Calculated properties

DFT-HSE06 predicts that Cd2Hg3Se2TeS2 (Pm) (at 4.5 GPa) has a calculated E_gap of 0.64 eV.